DFT results

Calculations on Al$_4$IrLa [Pmma, no. 51] with DFT-r2SCAN yield an electrons per atom (filled shells, Al 3p) of 2.1 and a band centre from the Fermi level (filled shells, Al 3p) of -3.80 eV. Calculations on IrNiW$_2$ [Pmm2, no. 25] with DFT-r2SCAN yield a colour CIELAB (L*) of 78, a colour CIELAB (a*) of 0.00, a colour CIELAB (b*) of 1 and a colour CIELAB (C*) of 1. With r2SCAN+rVV10, we obtain for C$_5$H$_{18}$B$_9$N [P$\bar{1}$, no. 2] an electron density of states mass of 6.6 m_e, an effective density of conduction states at 300 K of 4.2e+20 per cm³, a distance to the next conduction band of 0.00 eV, a hole mass of 9.2 m_e, a hole density of states mass of 8.4 m_e and an effective density of valence states at 300 K of 6.1e+20 per cm³. Calculations on RuNiSi$_2$ [P2$_1$, no. 4] with DFT-r2SCAN yield a colour CIELAB (L*) of 74, a colour CIELAB (a*) of -3, a colour CIELAB (b*) of 1 and a colour CIELAB (C*) of 3.